Relaxed structures from a DFT study of SiHI2 adsorbed on Si-terminated C54-TiSi2(111) precovered with 4.4 CH3CH(CH3)O per nm²

They can include metastable forms and reference structures, such as a clean host or a free molecule. Learned potentials proposed many of the starting structures, and made any amorphous part.

A slab (C18H43I2O6Si49Ti24), relaxed in rev-vdW-DF2 with the first 30 atoms held:
142
Lattice="11.8869 0 0 -3.2621 11.4608 0 0 0 25" pbc="T T F"
Si 0.07 2.651 6
Si 6.014 2.651 6
Si 2.945 6.471 6
Si 8.889 6.471 6
Si -0.123 10.292 6
Si 5.82 10.292 6
Si 3.042 1.896 6.934
Si 8.986 1.896 6.934
Si -0.026 5.716 6.934
Si 5.917 5.716 6.934
Si 2.849 9.536 6.934
Si 8.792 9.536 6.934
Ti 5.072 0.384 7.256
Ti 11.016 0.384 7.256
Ti 2.004 4.204 7.256
Ti 7.947 4.204 7.256
Ti -1.065 8.024 7.256
Ti 4.879 8.024 7.256
Ti -0.968 3.448 8.19
Ti 4.975 3.448 8.19
Ti 1.907 7.269 8.19
Ti 7.85 7.269 8.19
Ti -1.162 11.089 8.19
Ti 4.782 11.089 8.19
Si 1.062 1.936 8.512
Si 7.005 1.936 8.512
Si 3.937 5.757 8.512
Si 9.88 5.757 8.512
Si 0.868 9.577 8.512
Si 6.812 9.577 8.512
Si 3.983 1.208 9.441
Si 0.9 5.015 9.442
Si 6.849 5.008 9.449
Si -2.111 8.869 9.433
Si 3.796 8.859 9.425
Si 9.959 1.21 9.467
Si 8.868 3.437 9.708
Si 2.921 3.455 9.727
Si -0.152 7.288 9.681
Si 5.792 7.272 9.729
Si 2.717 11.105 9.74
Si 8.686 11.092 9.725
Si 2.843 6.487 10.515
Si 8.771 6.518 10.502
Si -0.052 2.713 10.642
Si 5.882 2.667 10.598
Si 5.743 10.401 10.596
Si -0.19 10.337 10.707
Ti -1.127 5.012 11.042
Ti 1.969 1.195 11.063
Ti 7.919 1.21 11.128
Ti 4.85 4.951 11.11
Ti 1.84 8.769 11.076
Ti 7.755 8.813 11.092
Ti 10.974 0.437 11.925
Ti 7.867 4.222 11.866
Ti -1.177 8.074 11.855
Ti 4.94 0.343 11.992
Ti 1.828 4.174 11.966
Ti 4.793 8.029 11.987
Si 3.826 10.374 12.138
Si 3.929 2.677 12.232
Si 9.876 2.71 12.196
Si 6.725 6.484 12.155
Si 0.755 6.552 12.151
Si -2.213 10.335 12.177
Si 3.025 6.413 12.863
Si 9.025 6.46 12.882
Si 6.258 9.843 12.978
Si 6.159 2.824 13.21
Si 0.616 1.906 13.396
O 0.801 3.63 13.647
Si -0.079 9.285 13.708
O 0.831 10.759 13.681
H 5.538 0.611 14.27
H 7.938 0.749 14.251
Si 5.166 6.996 14.351
O 6.733 10.522 14.432
H 0.277 5.426 14.459
H 5.053 5.505 14.492
H 3.181 9.831 14.613
H 10.179 4.122 14.721
C 0.432 4.402 14.849
C 1.639 11.324 14.791
O 1.132 1.404 14.897
O 6.172 2.697 14.886
H -2.779 10.217 14.974
C 8.411 0.667 15.24
H 3.381 1.31 15.332
H 9.216 1.415 15.281
H 2.476 4.878 15.317
O -0.075 8.989 15.313
H 4.954 9.977 15.304
C -0.881 3.898 15.413
H 6.537 4.673 15.363
C 2.534 10.276 15.381
H -1.387 6.669 15.518
C 5.714 10.752 15.466
H 11.02 2.818 15.597
I 7.491 7.231 15.609
H 11.222 0.819 15.729
C 4.068 0.598 15.805
C 1.609 4.407 15.801
H 1.967 9.473 15.834
C 0.408 0.7 15.94
C 6.405 3.72 15.891
C -2.509 10.69 15.929
H 7.665 0.926 15.997
H 8.54 3.362 16.043
H 0.997 7.388 16.045
H 1.882 3.39 16.099
H -1.441 10.552 16.105
H 4.269 3.905 16.218
H 3.156 10.725 16.164
C 0.122 7.993 16.341
H -1.092 4.394 16.369
H 0.235 11.356 16.422
H 4.754 1.153 16.456
C -1.11 7.131 16.475
I 3.91 7.41 16.628
C 7.669 3.469 16.697
H 1.372 4.999 16.699
H 8.833 10.161 16.721
C 5.193 3.814 16.802
H -1.952 7.747 16.82
C 6.217 10.576 16.89
H 6.752 9.629 17.023
H -0.94 6.344 17.224
H 6.84 11.414 17.226
C 0.74 1.319 17.296
H 7.581 2.575 17.332
H 0.397 2.357 17.384
H 7.836 4.339 17.351
H 5.281 4.701 17.444
H 1.826 1.296 17.473
H 5.118 2.928 17.451
H 5.329 10.542 17.541
C 0.404 8.685 17.673
H 1.304 9.31 17.655
H -0.457 9.306 17.965
H 0.257 0.733 18.092
H 0.55 7.917 18.447

A slab (C18H43I2O6Si49Ti24), relaxed in rev-vdW-DF2 with the first 30 atoms held:
142
Lattice="11.8869 0 0 -3.2621 11.4608 0 0 0 25" pbc="T T F"
Si 0.07 2.651 6
Si 6.014 2.651 6
Si 2.945 6.471 6
Si 8.889 6.471 6
Si -0.123 10.292 6
Si 5.82 10.292 6
Si 3.042 1.896 6.934
Si 8.986 1.896 6.934
Si -0.026 5.716 6.934
Si 5.917 5.716 6.934
Si 2.849 9.536 6.934
Si 8.792 9.536 6.934
Ti 5.072 0.384 7.256
Ti 11.016 0.384 7.256
Ti 2.004 4.204 7.256
Ti 7.947 4.204 7.256
Ti -1.065 8.024 7.256
Ti 4.879 8.024 7.256
Ti -0.968 3.448 8.19
Ti 4.975 3.448 8.19
Ti 1.907 7.269 8.19
Ti 7.85 7.269 8.19
Ti -1.162 11.089 8.19
Ti 4.782 11.089 8.19
Si 1.062 1.936 8.512
Si 7.005 1.936 8.512
Si 3.937 5.757 8.512
Si 9.88 5.757 8.512
Si 0.868 9.577 8.512
Si 6.812 9.577 8.512
Si 3.987 1.202 9.443
Si 0.893 5.014 9.439
Si 3.789 8.857 9.422
Si 9.967 1.209 9.453
Si 6.864 5.003 9.45
Si -2.111 8.867 9.452
Si 8.869 3.435 9.713
Si 2.917 3.453 9.726
Si -0.15 7.294 9.7
Si 5.789 7.266 9.71
Si 2.719 11.105 9.734
Si 8.687 11.087 9.714
Si 2.819 6.485 10.493
Si 8.774 6.544 10.493
Si 5.715 10.359 10.57
Si -0.05 2.719 10.661
Si 5.91 2.653 10.675
Si -0.19 10.341 10.714
Ti 1.974 1.19 11.053
Ti 7.957 1.174 11.091
Ti -1.133 5.013 11.053
Ti 4.839 4.964 11.06
Ti 1.836 8.773 11.087
Ti 7.747 8.835 11.137
Ti 10.97 0.436 11.883
Ti 7.842 4.214 11.885
Ti 4.776 8.03 11.942
Ti -1.147 8.102 11.898
Ti 4.928 0.322 11.98
Ti 1.831 4.168 11.959
Si 6.705 6.495 12.142
Si 3.98 2.699 12.224
Si 9.859 2.71 12.22
Si 0.742 6.522 12.168
Si -2.199 10.359 12.203
Si 3.793 10.374 12.177
Si 3.024 6.399 12.825
Si 9.017 6.444 12.848
Si 6.139 9.961 12.993
Si 6.035 3.208 13.409
Si 0.363 1.876 13.519
O 0.904 3.513 13.71
Si 0.036 9.363 13.74
O 0.931 10.839 13.77
H 7.919 1.083 14.147
Si 5.135 6.99 14.27
H 5.074 5.493 14.415
H 5.479 0.798 14.456
H 0.743 5.371 14.54
O 6.383 10.535 14.545
H 3.193 1.764 14.566
H 10.411 4.493 14.74
C 4.667 0.213 14.925
C 0.674 4.339 14.927
H 8.951 10.186 15.03
O 0.658 1.405 15.071
O 5.837 3.098 15.069
H 4.408 10.266 15.095
C 8.212 0.889 15.189
H -1.689 7.004 15.255
O 0.113 9.032 15.346
C 3.553 1.111 15.371
H 9.094 1.513 15.402
H 2.773 4.294 15.425
C 5.265 10.89 15.409
C -0.729 4.128 15.461
H 8.28 4.065 15.488
H 2.719 0.503 15.729
H 10.944 3.076 15.682
I 7.283 7.37 15.65
H 7.396 1.22 15.838
H 2.543 10.019 15.802
H 10.819 0.63 15.865
C 1.802 4.111 15.912
H 0.723 7.146 15.894
H 5.928 4.927 16.014
C -2.791 10.623 16.028
C 0.007 0.602 16.077
C 1.979 10.91 16.098
H 3.909 1.747 16.188
C 6.242 3.893 16.215
C -1.401 7.373 16.249
C 0.008 7.907 16.248
H 1.786 3.091 16.307
I 3.595 7.387 16.332
H -1.733 10.533 16.31
C 7.749 3.888 16.435
H -0.845 4.693 16.395
H -2.089 8.176 16.538
H 5.914 0.134 16.634
H 1.709 4.827 16.741
H 8.499 10.029 16.735
H 1.188 10.613 16.79
H 8.095 2.942 16.871
C 5.579 10.582 16.867
H -1.513 6.558 16.977
H 5.97 9.565 16.988
H 8.011 4.703 17.125
H 4.404 3.513 17.315
H 6.296 11.301 17.288
C 5.49 3.408 17.445
C 0.276 1.209 17.451
H -0.099 2.238 17.537
H 4.649 10.657 17.452
H 1.355 1.211 17.67
H 5.729 2.356 17.671
C 0.391 8.346 17.656
H 1.42 8.715 17.719
H -0.297 9.129 18.012
H 11.666 0.599 18.221
H 5.785 4.02 18.31
H 0.3 7.482 18.332

A slab (C18H43I2O6Si49Ti24), relaxed in rev-vdW-DF2 with the first 30 atoms held:
142
Lattice="11.8869 0 0 -3.2621 11.4608 0 0 0 25" pbc="T T F"
Si 0.07 2.651 6
Si 6.014 2.651 6
Si 2.945 6.471 6
Si 8.889 6.471 6
Si -0.123 10.292 6
Si 5.82 10.292 6
Si 3.042 1.896 6.934
Si 8.986 1.896 6.934
Si -0.026 5.716 6.934
Si 5.917 5.716 6.934
Si 2.849 9.536 6.934
Si 8.792 9.536 6.934
Ti 5.072 0.384 7.256
Ti 11.016 0.384 7.256
Ti 2.004 4.204 7.256
Ti 7.947 4.204 7.256
Ti -1.065 8.024 7.256
Ti 4.879 8.024 7.256
Ti -0.968 3.448 8.19
Ti 4.975 3.448 8.19
Ti 1.907 7.269 8.19
Ti 7.85 7.269 8.19
Ti -1.162 11.089 8.19
Ti 4.782 11.089 8.19
Si 1.062 1.936 8.512
Si 7.005 1.936 8.512
Si 3.937 5.757 8.512
Si 9.88 5.757 8.512
Si 0.868 9.577 8.512
Si 6.812 9.577 8.512
Si 3.987 1.202 9.443
Si 0.893 5.014 9.439
Si 3.788 8.857 9.422
Si 9.967 1.209 9.453
Si 6.864 5.002 9.45
Si -2.111 8.867 9.452
Si 8.87 3.435 9.713
Si 2.917 3.453 9.725
Si -0.15 7.294 9.701
Si 5.789 7.266 9.71
Si 2.719 11.106 9.734
Si 8.686 11.087 9.714
Si 2.819 6.485 10.491
Si 8.774 6.543 10.493
Si 5.715 10.36 10.57
Si -0.05 2.719 10.661
Si 5.91 2.652 10.676
Si -0.19 10.341 10.713
Ti 1.974 1.19 11.052
Ti 7.958 1.174 11.092
Ti -1.133 5.012 11.053
Ti 4.838 4.963 11.06
Ti 1.836 8.773 11.087
Ti 7.747 8.835 11.137
Ti 10.971 0.437 11.883
Ti 7.843 4.215 11.885
Ti 4.776 8.029 11.94
Ti -1.147 8.102 11.899
Ti 4.926 0.321 11.981
Ti 1.831 4.168 11.957
Si 6.704 6.495 12.141
Si 3.98 2.698 12.223
Si 9.86 2.711 12.221
Si 0.742 6.522 12.168
Si -2.199 10.359 12.202
Si 3.793 10.374 12.176
Si 3.023 6.399 12.822
Si 9.016 6.445 12.848
Si 6.139 9.96 12.992
Si 6.034 3.209 13.407
Si 0.357 1.88 13.523
O 0.909 3.514 13.712
Si 0.031 9.362 13.743
O 0.931 10.836 13.771
H 7.913 1.08 14.142
Si 5.131 6.988 14.268
H 5.071 5.492 14.416
H 5.473 0.799 14.456
H 0.77 5.372 14.545
O 6.378 10.533 14.545
H 3.184 1.757 14.561
H 10.425 4.517 14.741
C 4.663 0.212 14.925
C 0.687 4.341 14.931
H 8.945 10.194 15.031
O 0.646 1.413 15.078
O 5.837 3.098 15.067
H 4.4 10.264 15.087
C 8.205 0.887 15.184
H -1.705 7.018 15.261
O 0.107 9.034 15.349
C 3.544 1.107 15.368
H 9.086 1.51 15.399
H 2.785 4.274 15.432
C 5.256 10.887 15.404
C -0.719 4.144 15.462
H 8.277 4.076 15.479
H 2.711 0.496 15.725
H 10.944 3.095 15.683
I 7.272 7.372 15.656
H 7.387 1.218 15.832
H 2.54 10.023 15.807
H 10.805 0.635 15.863
C 1.811 4.1 15.916
H 0.708 7.145 15.902
H 5.922 4.923 16.02
C -2.805 10.629 16.031
C -0.008 0.607 16.08
C 1.974 10.913 16.1
H 3.896 1.745 16.185
C 6.244 3.89 16.215
H 1.784 3.082 16.313
C -1.415 7.383 16.255
I 3.577 7.388 16.32
C -0.004 7.911 16.254
H -1.749 10.538 16.321
C 7.751 3.892 16.428
H -0.83 4.711 16.396
H -2.1 8.188 16.548
H 5.907 0.138 16.637
H 1.724 4.818 16.746
H 8.48 10.033 16.732
H 1.182 10.615 16.791
H 8.105 2.945 16.857
C 5.565 10.579 16.863
H -1.528 6.566 16.982
H 5.949 9.56 16.986
H 8.012 4.705 17.12
H 4.413 3.495 17.323
H 6.286 11.293 17.285
C 5.501 3.394 17.445
H 4.635 10.659 17.447
C 0.255 1.213 17.456
H -0.122 2.241 17.541
H 1.334 1.217 17.679
H 5.745 2.341 17.663
C 0.383 8.351 17.661
H 1.414 8.714 17.723
H -0.3 9.14 18.015
H 11.643 0.601 18.223
H 5.798 4 18.314
H 0.286 7.49 18.339

A slab (C18H43I2O6Si49Ti24), relaxed in rev-vdW-DF2 with the first 30 atoms held:
142
Lattice="11.8869 0 0 -3.2621 11.4608 0 0 0 25" pbc="T T F"
Si 0.07 2.651 6
Si 6.014 2.651 6
Si 2.945 6.471 6
Si 8.889 6.471 6
Si -0.123 10.292 6
Si 5.82 10.292 6
Si 3.042 1.896 6.934
Si 8.986 1.896 6.934
Si -0.026 5.716 6.934
Si 5.917 5.716 6.934
Si 2.849 9.536 6.934
Si 8.792 9.536 6.934
Ti 5.072 0.384 7.256
Ti 11.016 0.384 7.256
Ti 2.004 4.204 7.256
Ti 7.947 4.204 7.256
Ti -1.065 8.024 7.256
Ti 4.879 8.024 7.256
Ti -0.968 3.448 8.19
Ti 4.975 3.448 8.19
Ti 1.907 7.269 8.19
Ti 7.85 7.269 8.19
Ti -1.162 11.089 8.19
Ti 4.782 11.089 8.19
Si 1.062 1.936 8.512
Si 7.005 1.936 8.512
Si 3.937 5.757 8.512
Si 9.88 5.757 8.512
Si 0.868 9.577 8.512
Si 6.812 9.577 8.512
Si 9.917 1.195 9.436
Si 6.85 5.036 9.439
Si 3.82 8.845 9.44
Si -2.105 8.867 9.435
Si 3.971 1.192 9.458
Si 0.917 5.026 9.455
Si 2.937 3.456 9.724
Si 8.864 3.465 9.709
Si -0.145 7.275 9.715
Si 5.8 7.288 9.703
Si 2.7 11.083 9.711
Si 8.655 11.099 9.747
Si -0.079 2.704 10.52
Si 5.869 2.702 10.51
Si 8.786 6.502 10.526
Si 2.83 6.5 10.593
Si 5.782 10.337 10.718
Si -0.229 10.356 10.723
Ti 7.894 1.177 11.04
Ti 1.808 8.79 10.997
Ti 7.793 8.772 11.036
Ti 1.93 1.227 11.131
Ti -1.049 5.007 11.152
Ti 4.872 4.995 11.162
Ti 1.873 4.245 11.863
Ti 7.863 4.238 11.94
Ti 4.778 8.012 11.892
Ti -1.113 8.079 11.923
Ti 10.847 0.336 12.019
Ti 4.919 0.36 11.982
Si 3.757 10.328 12.037
Si 3.821 2.719 12.247
Si 9.819 2.683 12.155
Si 6.786 6.539 12.201
Si -2.205 10.388 12.196
Si 0.954 6.58 12.274
Si 6.156 2.598 12.843
Si 9.125 6.417 12.914
Si 0.201 2.574 12.986
Si 3.266 6.255 13.163
Si 6.2 9.112 13.63
O 0.759 10.946 13.708
Si -0.447 9.674 13.849
O 6.816 10.738 13.802
H 5.943 0 14.131
H 7.81 0.665 14.336
H 2.807 9.116 14.346
Si 8.462 3.782 14.387
O 0.408 3.014 14.591
H 10.153 1.074 14.737
C 1.842 11.02 14.712
O 3.479 5.926 14.792
H 2.353 1.2 14.898
H 9.286 2.649 14.908
C 9.768 0.083 15.015
O 6.711 8.508 15.093
C 2.249 9.635 15.14
C 8.28 0.186 15.208
H 1.972 4.556 15.204
H 1.013 6.824 15.334
H -0.002 1.178 15.418
H 5.873 6.61 15.365
H 1.391 9.01 15.399
H 4.579 10.652 15.357
H 4.592 1.512 15.465
O -0.801 9.892 15.459
I 10.012 5.518 15.569
H 4.06 8.184 15.614
C 0.557 2.079 15.684
C 2.536 5.348 15.726
C 4.809 0.508 15.846
C 1.998 1.667 15.827
C 6.064 7.522 15.958
H 2.869 9.706 16.038
H 8.257 10.796 16.043
H 8.063 0.802 16.095
H 2.644 2.52 16.06
C 1.562 6.412 16.195
H -0.484 7.99 16.222
H 8.947 8.609 16.233
I 6.75 3.618 16.298
C 7.217 11.058 16.262
C 4.754 8.095 16.448
H 3.981 0.156 16.461
H 5.71 0.584 16.472
H 2.086 0.925 16.632
H 4.004 3.985 16.558
C -0.839 8.97 16.579
H 2.09 7.225 16.713
H 6.731 10.183 16.7
H 10.784 2.852 16.868
C 3.299 4.752 16.896
H 0.829 5.977 16.89
H 7.893 6.752 16.864
H 4.919 9.076 16.921
H 10.463 0.412 17.002
C -0.02 2.683 16.954
C -2.26 8.83 17.064
H 0.456 3.649 17.173
C 6.937 7.194 17.152
H 4.302 7.435 17.198
H 3.875 5.522 17.428
H 1.106 9.525 17.467
H 2.599 4.298 17.613
H -2.587 9.756 17.561
C 0.046 9.447 17.727
H 0.165 2.009 17.805
H 6.405 6.456 17.769
H 9.565 8.012 17.794
H 7.112 8.091 17.765
H -0.3 10.426 18.095
H -0.046 8.728 18.555

A slab (C18H42O6Si48Ti24), relaxed in rev-vdW-DF2 with the first 30 atoms held:
138
Lattice="11.8869 0 0 -3.2621 11.4608 0 0 0 25" pbc="T T F"
Si 0.07 2.651 6
Si 6.014 2.651 6
Si 2.945 6.471 6
Si 8.889 6.471 6
Si -0.123 10.292 6
Si 5.82 10.292 6
Si 3.042 1.896 6.934
Si 8.986 1.896 6.934
Si -0.026 5.716 6.934
Si 5.917 5.716 6.934
Si 2.849 9.536 6.934
Si 8.792 9.536 6.934
Ti 5.072 0.384 7.256
Ti 11.016 0.384 7.256
Ti 2.004 4.204 7.256
Ti 7.947 4.204 7.256
Ti -1.065 8.024 7.256
Ti 4.879 8.024 7.256
Ti -0.968 3.448 8.19
Ti 4.975 3.448 8.19
Ti 1.907 7.269 8.19
Ti 7.85 7.269 8.19
Ti -1.162 11.089 8.19
Ti 4.782 11.089 8.19
Si 1.062 1.936 8.512
Si 7.005 1.936 8.512
Si 3.937 5.757 8.512
Si 9.88 5.757 8.512
Si 0.868 9.577 8.512
Si 6.812 9.577 8.512
Si 3.995 1.208 9.428
Si 0.909 5.016 9.449
Si 3.815 8.849 9.443
Si 9.955 1.202 9.459
Si 6.872 5.022 9.456
Si -2.117 8.855 9.466
Si 8.879 3.432 9.716
Si 2.907 3.46 9.73
Si -0.146 7.277 9.708
Si 5.805 7.273 9.718
Si 2.726 11.092 9.731
Si 8.671 11.082 9.708
Si 5.879 2.695 10.544
Si 2.835 6.484 10.524
Si 8.751 6.541 10.528
Si 5.695 10.357 10.597
Si -0.044 2.7 10.714
Si -0.168 10.355 10.689
Ti 1.987 1.167 10.992
Ti -1.129 5.002 11.048
Ti 7.911 1.203 11.13
Ti 4.879 4.986 11.142
Ti 1.832 8.771 11.089
Ti 7.737 8.839 11.144
Ti 10.916 0.385 11.894
Ti 7.862 4.25 11.864
Ti 4.753 8.048 11.87
Ti -1.124 8.094 11.9
Ti 4.964 0.379 11.974
Ti 1.828 4.129 11.999
Si 3.939 2.697 12.169
Si 9.851 2.716 12.227
Si 0.77 6.474 12.159
Si 6.735 6.558 12.219
Si -2.163 10.375 12.187
Si 3.817 10.362 12.229
Si 3.102 6.367 12.869
Si 9.086 6.431 12.88
Si 6.241 2.58 13.037
Si 6.113 10.064 13.159
Si 0.321 9.456 13.495
Si 0.106 1.73 13.691
O 0.991 3.221 13.783
O 0.883 11.071 13.761
H 1.459 5.03 14.585
O 6.242 2.699 14.715
H 4.471 1.356 14.755
O 6.17 9.725 14.805
H 7.249 4.515 14.896
H -0.956 4.781 14.881
H 0.295 6.882 14.879
H 5.85 7.014 14.862
H 3.282 11.451 14.93
C 1.091 4.078 15
O 0.745 8.898 15.001
C 4.4 0.305 15.06
H 4.275 8.92 15.081
H 8.861 2.633 15.224
H 8.985 10.149 15.192
O 0.182 1.349 15.304
H 3.07 3.307 15.391
H 10.298 0.279 15.534
H 2.296 0.42 15.527
C 6.967 3.642 15.523
C -0.276 4.311 15.609
C 5.25 8.968 15.61
C 2.459 11.322 15.649
C 0.427 7.663 15.653
H -1.698 8.078 15.749
C 5.777 7.556 15.817
C 2.149 3.542 15.947
H 2.524 7.187 15.938
C 3.242 0.159 16.015
H -0.718 3.377 15.963
H 2.409 10.274 15.966
C 11.254 0.416 16.064
C 8.226 2.978 16.055
H 5.133 4.565 16.209
C 8.695 10.534 16.181
H 6.779 7.586 16.276
C -0.876 7.813 16.429
H -0.082 10.608 16.427
H 5.941 0.495 16.521
H 1.803 2.646 16.473
H -0.174 4.982 16.473
H 5.103 6.994 16.482
C 1.615 7.322 16.544
C 6.035 4.102 16.633
H 8.017 9.8 16.633
H 7.964 2.108 16.679
H 8.804 3.688 16.667
H 2.395 4.32 16.687
H 3.395 0.867 16.845
H -2.3 10.62 16.814
H 4.835 10.751 16.785
H -1.14 6.872 16.934
C 5.072 9.69 16.942
H 1.432 6.403 17.118
H 5.729 3.24 17.248
H -0.781 8.597 17.195
H 6.535 4.836 17.283
H 1.79 8.141 17.259
C 11.014 1.025 17.439
H 10.464 1.973 17.381
H 4.256 9.231 17.52
H 5.993 9.622 17.541
H 0.087 1.206 17.948
H 10.425 0.33 18.055
